## amorphous SiO2 with 4.1 F per nm², C atom (bonded to H and 2 N) of intact adsorbed imidazole, coverage 0.69 per nm²
PBEsol ΔSCF on r2SCAN+rVV10 geometries results
remark: its lab check passed, but had no case like this; one small patch, and a learned potential made the glass; the surface is metastable, as it has a lower form
core-level C 1s binding energy (from the vacuum level of the adsorbate-free surface, calibrated to one measured line): 293.26 eV

## hydroxyl-covered monoclinic HfO2(-111) with OH densities of 2.3 nm⁻² (terminal) and 2.3 nm⁻² (bridging), C atom (bonded to 2 N, and to Hf of the surface) of intact adsorbed 1,3-dimethylimidazol-2-ylidene, surface coverage 0.76 nm⁻²
HSE06 ΔSCF on r2SCAN+rVV10 geometries results
remark: its lab check passed, but had no case like this
core-level C 1s binding energy (from the vacuum level of the adsorbate-free surface, calibrated to one measured line): 291.17 eV

## bare Mo(110), C atom (bonded to 2 C and N, and to Mo of the surface) of intact adsorbed aniline, coverage 0.89 per nm²
r2SCAN ΔSCF on r2SCAN+rVV10 geometries results
remark: its lab check passed, but had no case like this
core-level C 1s binding energy (from the Fermi level, calibrated to one measured line): 285.83 eV

## adsorbate-free Ru (0001) facet, C atom (in C2H6N; bonded to 3 H and N; one of 2 alike) of the adsorbed product of the step Ti(NMe2)4 → Ti(NMe2)3* + NMe2*, surface coverage 0.99 nm⁻²
PBEsol ΔSCF on r2SCAN+rVV10 geometries results
remark: its lab check passed, but had no case like this; the product may have lower forms
core-level C 1s binding energy (from the Fermi level, calibrated to one measured line): 285.17 eV

## bare Si0.5Ge0.5(100), with buckled dimers (p(2×2)), C atom (in C4H12NSi; bonded to 3 H and Si; one of 2 alike) of reacted SiMe2(NMe2)2 (split into C4H12NSi (on Ge and Si) and C2H6N (on Si)), coverage 0.82 per nm²
r2SCAN ΔSCF on r2SCAN+rVV10 geometries results
remark: its lab check passed, but had no case like this; one random arrangement of the alloy; other products may be lower
core-level C 1s binding energy (from the vacuum level of the adsorbate-free surface, calibrated to one measured line): 289.74 eV

## bare α-Al2O3(0001), C atom (bonded to 3 H and S) of intact adsorbed MeSH, coverage 0.73 per nm²
r2SCAN ΔSCF on r2SCAN+rVV10 geometries results
remark: its lab check passed, but had no case like this
core-level C 1s binding energy (from the vacuum level of the adsorbate-free surface, calibrated to one measured line): 291.37 eV

## Si(100)-(2×1), with one OH and one H on each dimer, and every OH on the same side of the row, C atom (in CH2O2; bonded to H and 2 O, and to Si of the surface) of reacted HCOOH (inserted into a surface Si-Si bond), coverage 0.85 per nm²
PBEsol ΔSCF on r2SCAN+rVV10 geometries results
remark: other products may be lower
core-level C 1s binding energy (from the vacuum level of the adsorbate-free surface, calibrated to one measured line): 291.59 eV

## adsorbate-free Ir (111) facet, C atom (bonded to 2 O and C) of intact adsorbed acetic acid, surface coverage 0.98 nm⁻²
RPBE ΔSCF on r2SCAN+rVV10 geometries results
core-level C 1s binding energy (from the Fermi level, calibrated to one measured line): 287.48 eV

## bare Rh(111), C atom (in C6H5CoO; bonded to O and Co, and to 3 Rh of the surface) of the adsorbed product of the step CoCp(CO)2 → Co(C5H5)(CO)* + CO*, coverage 1.01 per nm²
PBEsol ΔSCF on r2SCAN+rVV10 geometries results
remark: its lab check passed, but had no case like this; the product may have lower forms
core-level C 1s binding energy (from the Fermi level, calibrated to one measured line): 285.50 eV

## pristine C54 TiSi2(001), C atom (bonded to H and 2 C; one of 2 alike) of intact adsorbed HfCp(NMe2)3, surface coverage 0.64 nm⁻²
RPBE ΔSCF on r2SCAN+rVV10 geometries results
remark: its lab check passed, but had no case like this; the thin slab distorts; the surface is metastable, as it has a lower form; partly dissociated, with a bond stretched by over 18%
core-level C 1s binding energy (from the Fermi level, calibrated to one measured line): 284.24 eV

## bare CoSi2(111), ending in a Si-Co-Si trilayer, C atom (in CH3; bonded to 3 H, and to Si of the surface) of reacted ZnMe2 (split into CH3Zn (on Co) and CH3 (on Si)), coverage 0.91 per nm²
RPBE ΔSCF on r2SCAN+rVV10 geometries results
remark: its lab check passed, but had no case like this; other products may be lower
core-level C 1s binding energy (from the Fermi level, calibrated to one measured line): 283.27 eV

## gaseous tricarbonyl(1,3-cyclohexadiene)ruthenium (Ru(chd)(CO)3), C atom (bonded to H, 2 C and Ru; C-C 1.41 to 1.43 Å, C-Ru 2.19 Å; one of 2 alike), isolated molecule
RPBE ΔSCF on r2SCAN+rVV10 geometries results
remark: its lab check passed, but lacked some of these elements
core-level C 1s binding energy (from the vacuum level, calibrated to one measured line): 290.78 eV
core-level C 1s binding-energy shift (relative to C bonded to 4 H in gaseous CH4): -0.06 eV

## pristine surface of amorphous InGaZnO4, C atom (bonded to 3 H and C; C-C 1.51 Å) of intact adsorbed AlMe2(OiPr), surface coverage 0.86 nm⁻²
HSE06 ΔSCF on r2SCAN+rVV10 geometries results
remark: its lab check passed, but had no case like this; one small patch, and a learned potential made the glass
core-level C 1s binding energy (from the vacuum level of the adsorbate-free surface, calibrated to one measured line): 290.52 eV

## adsorbate-free W (110) facet, C atom (bonded to 2 H, C and S) of intact adsorbed HexSH, surface coverage 0.88 nm⁻²
r2SCAN ΔSCF on r2SCAN+rVV10 geometries results
remark: its lab check passed, but had no case like this; at best metastable, as a reacted form is lower
core-level C 1s binding energy (from the Fermi level, calibrated to one measured line): 285.00 eV

## bare β-Si3N4(0001), C atom (in C5H7O2; bonded to O and 2 C, and to N of the surface; one of 2 alike) of reacted acetylacetone (enol) (split into C5H7O2 (on N and Si) and H (on N)), coverage 0.67 per nm²
HSE06 ΔSCF on r2SCAN+rVV10 geometries results
remark: its lab check passed, but had no case like this; the surface is metastable, as it has a lower form; other products may be lower
core-level C 1s binding energy (from the vacuum level of the adsorbate-free surface, calibrated to one measured line): 293.25 eV

## adsorbate-free Al (111) facet, C atom (in CO; bonded to O, and to Al of the surface) of the adsorbed product of the step Mo(CO)6 → Mo(CO)5* + CO*, surface coverage 0.91 nm⁻²
PBEsol ΔSCF on r2SCAN+rVV10 geometries results
remark: its lab check passed, but had no case like this; the product may have lower forms
core-level C 1s binding energy (from the Fermi level, calibrated to one measured line): 285.85 eV